YSc3InN5 (space group Cm) / r2SCAN+rVV10 / average electron effective mass 0.39 m_0